First-principles data

| formula | symmetry | system | theory | calculated band gap [eV] |
|---|---|---|---|---|
| tetragonal BaAl₄ | I4/mmm | +1.5% equibiaxial strain in (001), other strain components zero | DFT-PBEsol | 0.00 |